DFT results

formula	symmetry	case	method	result	measured
Y3CoRu2	P4/mmm	-	r2SCAN	maximum spin moment within an atomic sphere 1.42 μB	-
TiVMnCo	F-43m	-	r2SCAN	volume per atom 12.4 Å³/atom	-
V5W2Ir	I4/mmm, No. 139	-	r2SCAN	stiffness coefficient c11 464 GPa; stiffness coefficient c12 151 GPa; stiffness coefficient c13 160 GPa; stiffness coefficient c33 456 GPa; stiffness coefficient c44 91.5 GPa; stiffness coefficient c66 93.2 GPa	-
KCmO2	R-3m, No. 166	-	r2SCAN	CBM effective mass 0.42 m_0	-
EuYAuTe3	Cmcm, No. 63	-	r2SCAN+rVV10	valence band edge splitting ΔEv between spin channels 0.49 eV; energy of the other spin channel's band edge above the conduction band minimum 0.14 eV	-
La3ZnSn3	C2/m, No. 12	-	r2SCAN	Fermi-level DOS projected onto La 5d orbitals (per eV per La atom) 0.93; Fermi-level DOS projected onto La 4f orbitals (per eV per La atom) 0.074; Fermi-level DOS projected onto Zn 3d orbitals (per eV per Zn atom) 0.011; Fermi-level DOS projected onto Sn 5s orbitals (per eV per Sn atom) 0.016; Fermi-level DOS projected onto Sn 5p orbitals (per eV per Sn atom) 0.30	-
Ti3NiRu2	P4/mmm	-	r2SCAN	plasma frequency ωp 3.08 eV; RMS Fermi velocity 3.55 ×10⁵ m/s; electrical resistivity times electron MFP 22.5 ×10⁻¹⁶ Ω m²; smallest intraband plasma frequency 2.78 eV; max. plasma freq. 3.22 eV; best-axis ρλ 21.3 ×10⁻¹⁶ Ω m²	-
YMg3Co8	R3m, No. 160	-	r2SCAN	principal component of the electric field gradient at the yttrium site -1.07 ×10²¹ V/m²; electric field gradient asymmetry η at the yttrium nucleus 0.00	-
SrMg2WN4	Pmn2_1, No. 31	-	r2SCAN	volume per atom 14.7 Å³/atom	-
MgRh2Zn2	P4/mbm, No. 127	-	r2SCAN	plasma frequency ωp 3.04 eV; RMS Fermi velocity 4.18 ×10⁵ m/s; electrical resistivity times electron MFP 24.0 ×10⁻¹⁶ Ω m²; smallest intraband plasma frequency 2.67 eV; max. plasma freq. 3.21 eV; best-axis ρλ 22.7 ×10⁻¹⁶ Ω m²	-
C20H8F12N2O8Ru2	P-1, No. 2	-	r2SCAN+rVV10	avg. Bader charge (N) -1.27 e; avg. Bader charge (H) 0.09 e; avg. Bader charge (Ru) 1.22 e; avg. Bader charge (C) 0.84 e; avg. Bader charge (O) -1.17 e; avg. Bader charge (F) -0.67 e	-
FeCoPdPt	I-4m2, No. 119	-	r2SCAN	volume per atom 13.6 Å³/atom	-
Ni2PtGe	P4/mmm, No. 123	-	r2SCAN	unscreened Drude plasma energy 2.57 eV; minimum unscreened plasma energy over polarizations 2.41 eV; lowest bulk plasmon energy 17.53 eV; plasmonic quality factor −ε1/ε2 at 633 nm 0.24; αs (opaque sample) 37 %; visible light transmittance of a 10 nm film 13 %	-
V4ZnAl	P4/mmm, No. 123	-	r2SCAN	reflectance at a wavelength of 450 nm 57 %; reflectance at a wavelength of 550 nm 55 %; reflectance at a wavelength of 633 nm 57 %; reflectance at a wavelength of 650 nm 57 %	-
FeTeSe	P2/m, No. 10	-	r2SCAN	bulk modulus 48 GPa	-
Co7Ni2	P-31m, No. 162	-	r2SCAN	formation enthalpy 0.01 eV atom⁻¹	-
LaHf2Co9	R-3m, No. 166	-	r2SCAN	n(Co 3d) per atom summed over filled states 7.8; occupied Co 3d band center relative to the Fermi level -2.61 eV	-
Sr2LaZn	P4mm, No. 99	-	r2SCAN	imaginary dielectric function ε2 (interband only) at 3 eV 4.3; imaginary dielectric function ε2 (interband only) at 5 eV 3.5	-
Ba4Ni3C5	C2/m, No. 12	-	r2SCAN	G-modulus 17.9 GPa; E 48.7 GPa; Poisson ratio (ν) 0.36; mass density 5.42 g/cm^3; bulk modulus under hydrostatic loading 58.6 GPa; elastic anisotropy index Aᵁ 4.3	-
NbPdAu	Pnma	-	r2SCAN	G-modulus 81.3 GPa; E 215 GPa; Poisson ratio (ν) 0.33; mass density 13.4 g/cm^3; bulk modulus under hydrostatic loading 205 GPa; elastic anisotropy index Aᵁ 0.91	-
LiTiF5	C2/c, No. 15	-	r2SCAN+SOC	electronic band gap at the r2SCAN+SOC level 4.73 eV	-
SrMg2Bi2	C2/m, No. 12	-	r2SCAN+rVV10 shifted to the HSE06 gap	index of refraction for b-polarized light (589 nm) 4.25; n (λ = 589 nm, E at 36° to c) 4.59; index of refraction at 589 nm along a principal axis tilted 51° from a 5.63	-
RbRuF6	R-3m, No. 166	99Ru Mössbauer resonance	r2SCAN	Ru Mössbauer shift δ (w.r.t. Ru metal) 0.08 mm/s; nuclear quadrupole coupling constant of ruthenium -0.05 mm/s; principal component of the electric field gradient at the ruthenium site -0.62 ×10²¹ V/m²; electric field gradient asymmetry η at the ruthenium nucleus 0.00	-
ZrNi5	P6/mmm	-	r2SCAN	theoretical Eg 0.00 eV	ZrNi5 (AuBe5 type, F-43m): band gap = 0 eV (a metal, no gap)
Ba2PdGa3Ge4	P-4m2	-	r2SCAN	Fermi-level DOS projected onto Ba 5d orbitals (per eV per Ba atom) 0.25; Fermi-level DOS projected onto Pd 4d orbitals (per eV per Pd atom) 0.26; Fermi-level DOS projected onto Ga 4s orbitals (per eV per Ga atom) 0.056; Fermi-level DOS projected onto Ga 4p orbitals (per eV per Ga atom) 0.14; Fermi-level DOS projected onto Ge 4s orbitals (per eV per Ge atom) 0.047; Fermi-level DOS projected onto Ge 4p orbitals (per eV per Ge atom) 0.33	-
langasite-type Ba3Co3(TeO6)(PO4)2	-	-	r2SCAN+U	distance between the nearest phosphorus and oxygen atoms 1.53 Å; distance between the nearest cobalt and oxygen atoms 1.92 Å; distance between the nearest tellurium and oxygen atoms 1.93 Å; distance between the nearest barium and oxygen atoms 2.63 Å	-
AgNiS4	P2/c, No. 13	-	HSE06	theoretical Eg 0.00 eV	-
LaMg6Sn2	P4/mmm, No. 123	-	r2SCAN	L* 86; a* value 0.00; b* 0.00; chroma (C*ab) 0.00	-
Nb2FeRh9	P4/mmm, No. 123	-	r2SCAN	volume per atom 14.2 Å³/atom	-
NdCoH6	R-3m, No. 166	-	r2SCAN	mn* parallel to the (001) plane 0.66 m_0; c-axis electron effective mass 0.69 m_0	-
Hf3InC2	P6_3/mmc, No. 194	-	r2SCAN	occupied C 2p band center relative to the Fermi level -3.43 eV	-
V2O3F	Cmcm, No. 63	-	r2SCAN+U	avg. Bader charge (V) 2.12 e; avg. Bader charge (O) -1.15 e; avg. Bader charge (F) -0.77 e	-